{"compound": "CaAl2Te4", "space_group": "P4/nbm", "method": "r2SCAN+D4", "effective mass of electrons [mₑ]": 0.27}